ordered Ba₀.₅Sr₀.₅TiO₃ (Amm2, orthorhombic), (010) in-plane biaxial strain of -1% / rigid-ion Morse (force field) (remark: doubtful) / E_strained − E_unstrained 2.761 meV per atom / mean biaxial stress (tension positive) -3.621 GPa
WTe₂, sheet, biaxial strain ε_∥ = -1% / GGA-PBEsol / E_strained − E_unstrained 2.793 meV per atom / average in-plane stress (tensile positive) -1.188 N/m
TaS₂, sheet, biaxial strain ε_∥ = +3.2% / PET-MAD-S 1.6 (machine-learned potential) / E_strained − E_unstrained 16.90 meV per atom / average in-plane stress (tensile positive) 2.649 N/m
HfSnO₄ (Pmma, orthorhombic), (100) in-plane biaxial strain of -4.5% / PET-MAD-S 1.6 (machine-learned potential) / E_strained − E_unstrained 62.39 meV per atom / mean biaxial stress (tension positive) -11.48 GPa
ordered Ga₀.₅Al₀.₅P (Cm, monoclinic), (001) in-plane biaxial strain of +0.8% / GGA-PBEsol / E_strained − E_unstrained 1.180 meV per atom / mean biaxial stress (tension positive) 1.224 GPa
CdHg₂Te₃ (Imm2, orthorhombic), (010) in-plane biaxial strain of -2% / Stillinger-Weber (force field) / E_strained − E_unstrained 5.830 meV per atom / mean biaxial stress (tension positive) -1.387 GPa
VSnS₄, sheet, biaxial strain ε_∥ = +1.5% / PET-OMat-S (machine-learned potential) / E_strained − E_unstrained 4.126 meV per atom / average in-plane stress (tensile positive) 1.170 N/m
TiTaSiGe (Pmmm, orthorhombic), under biaxial strain of +2% in the (001) plane, other dimensions fixed / PET-OMat-S (machine-learned potential) / E_strained − E_unstrained 11.26 meV per atom / mean biaxial stress (tension positive) 5.531 GPa
ZrTaWSi₆ (P2, monoclinic), ε_[010] = -0.75%, uniaxial / PET-MAD-S 1.6 (machine-learned potential) / E_strained − E_unstrained 0.946 meV per atom / stress along the uniaxial loading direction (positive for tension) -2.728 GPa
ordered W₀.₂₅Mo₀.₇₅N (P6₃mc, hexagonal), (0001) in-plane biaxial strain of +2% / PET-MAD-S 1.6 (machine-learned potential) / E_strained − E_unstrained 10.50 meV per atom / mean biaxial stress (tension positive) 8.097 GPa
Ti6CN5 (P2/m), +3.38% shear strain between [010] and [100] / PET-MAD-S 1.6 (machine-learned potential) / E_strained − E_unstrained 5.400 meV per atom / shearing stress (τ) 5.360 GPa
ordered TiSi₀.₅Ge₁.₅ (C222, orthorhombic), (001) in-plane biaxial strain of -2% / GGA-PBEsol / E_strained − E_unstrained 11.57 meV per atom / mean biaxial stress (tension positive) -6.391 GPa
cubic Si₃N₄, (001) in-plane biaxial strain of +1% / CHGNet 0.3.0 (machine-learned potential) / E_strained − E_unstrained 1.585 meV per atom / mean biaxial stress (tension positive) 3.029 GPa
ordered Sn₀.₅Ge₀.₅Se, sheet, +1.6% in-plane uniaxial strain perpendicular to the shortest lattice vector / GGA-PBE / E_strained − E_unstrained 0.283 meV per atom / uniaxial stress (tension positive) 0.154 N/m
parascandolaite (KMgF₃), (001) in-plane biaxial strain of +1% / GGA-PBEsol / E_strained − E_unstrained 1.006 meV per atom / mean biaxial stress (tension positive) 1.487 GPa
ordered Na₀.₅Li₀.₅TaO₃ (R3, rhombohedral), (10-10) in-plane biaxial strain of -1% / SevenNet-l3i5 (machine-learned potential) / E_strained − E_unstrained 1.716 meV per atom / mean biaxial stress (tension positive) -2.391 GPa
ordered Ge₂.₅Si₀.₅N₄ (Pm, monoclinic), ε_[010] = +2.25%, uniaxial / GGA-PBE (remark: doubtful) / E_strained − E_unstrained 6.837 meV per atom
CdZnO2 (P3m1), +0.75% biaxial strain in the (10-10) plane / revPBE+D3 / E_strained − E_unstrained 0.594 meV per atom / mean biaxial stress (tension positive) 0.997 GPa
SnSi2O6 (C2), -2% uniaxial strain along [100] / rigid-ion Morse (force field) / E_strained − E_unstrained 0.783 meV per atom / stress along the uniaxial loading direction (positive for tension) -0.803 GPa
graphite (C) (P6₃/mmc, hexagonal), (0001) in-plane biaxial strain of +2% / GFN1-xTB (tight binding) / E_strained − E_unstrained 30.23 meV per atom / mean biaxial stress (tension positive) 27.02 GPa
GeBi₂Se₂Te₂, sheet, -1% in-plane uniaxial strain perpendicular to the shortest lattice vector / GGA-PBE / E_strained − E_unstrained 0.522 meV per atom / uniaxial stress (tension positive) -0.706 N/m
FeNi₃B₄ (Pm, monoclinic), +5.4% [010]/[001] shear strain / r2SCAN meta-GGA (remark: doubtful: it includes the strain energy of another functional's geometry) / E_strained − E_unstrained 11.86 meV per atom
ordered Sn₀.₂₅Ge₀.₂₅Si₀.₅O₂ (Imm2, orthorhombic), ε_[010] = +0.5%, uniaxial / rigid-ion Morse (force field) / E_strained − E_unstrained 0.281 meV per atom / stress along the uniaxial loading direction (positive for tension) 1.898 GPa
ordered Hg₀.₅Zn₀.₅S (P6₃mc, hexagonal), ε_[1-100] = +2.25%, uniaxial / PET-OMAD-S+D3(BJ) (machine-learned potential) / E_strained − E_unstrained 1.936 meV per atom / stress along the uniaxial loading direction (positive for tension) 1.298 GPa
SrPbTi₂O₆ (I4mm, tetragonal), ε = +1.5% along [100], all other strain components zero / GGA-PBE / E_strained − E_unstrained 2.172 meV per atom / stress along the uniaxial loading direction (positive for tension) 3.658 GPa
w-InN, (10-10) in-plane biaxial strain of -1.5% / GGA-PBE / E_strained − E_unstrained 5.101 meV per atom / mean biaxial stress (tension positive) -3.199 GPa
MgSnZn₂O₄ (P-42m, tetragonal), ε_[001] = -1.6%, uniaxial / GGA-PBE / E_strained − E_unstrained 0.618 meV per atom
ordered Cd₀.₅Hg₀.₂₅Zn₀.₂₅Se (Cm, monoclinic), (001) in-plane biaxial strain of -1% / PET-OMat-S (machine-learned potential) / E_strained − E_unstrained 1.066 meV per atom / mean biaxial stress (tension positive) -0.611 GPa
Ga₅AlSb₆ (Cm, monoclinic), +1.8% [010]/[100] shear strain / GGA-PBEsol / E_strained − E_unstrained 0.723 meV per atom / shearing stress (τ) 0.447 GPa
NbVO5 (Cm), +3% biaxial strain in the (001) plane / PET-OMAD-S (machine-learned potential) / E_strained − E_unstrained 20.59 meV per atom / mean biaxial stress (tension positive) 6.836 GPa
Ta₄Nb₂N₃ (Cm, monoclinic), (001) in-plane biaxial strain of -1% / GGA-PBEsol (remark: doubtful) / E_strained − E_unstrained 3.708 meV per atom
ZnSiPAs (R3m, rhombohedral), under biaxial strain of -3% in the (0001) plane, other dimensions fixed / SevenNet-l3i5 (machine-learned potential) / E_strained − E_unstrained 16.07 meV per atom / mean biaxial stress (tension positive) -4.307 GPa